{"formula": "Cu3AlS4", "sg": "I-42m", "case": "+2.25% uniaxial strain along [001]", "xc": "HISS", "V/N [Å3/atom]": 18}
{"formula": "SbScSeSTe", "sg": "Cm", "xc": "r²SCAN+D3(BJ)", "ΔHf [eV/atom]": -1.1}
{"formula": "VCu2", "sg": "Cmcm", "xc": "HSEsol", "theoretical band gap Eg [eV]": 0.0}
{"formula": "Ag5H3F2", "sg": "C2/m", "xc": "r²SCAN+SOC", "remark": "doubtful: it includes the strain energy of another functional's geometry", "ΔHf [eV/atom]": -0.3}
{"formula": "Hf2NiAg", "sg": "Fm-3m", "xc": "OFR2", "N(E) within ~0.2 eV of EF [states/eV per atom]": 1.127, "average Fermi velocity [10⁵ m/s]": 3.460}
{"formula": "RhCoAl2", "sg": "Fm-3m", "xc": "GGA-PBEsol", "remark": "without LO-TO splitting", "top zone-centre optical mode [1/cm]": 351}
{"formula": "RhPt2Al2", "sg": "C2/m", "xc": "HSE", "N(E) within ~0.4 eV of EF [states/eV per atom]": 0.178}
{"formula": "Au3Ag", "sg": "Pmm2", "xc": "GGA-PBEsol", "electron-phonon mass enhancement parameter λ": 0.200, "electron MFP at 300 K [nm]": 28.85}